Calculated properties

CaCdO2 in P4/mmm by r²SCAN => energy of mixing ΔE_mix (reference states: CaO and CdO, both in space group Fm-3m) -13.87 meV/atom
CaCd3O4 in Pm-3m, cubic by r²SCAN => energy of mixing ΔE_mix (reference states: CaO and CdO, both in space group Fm-3m) -10.93 meV/atom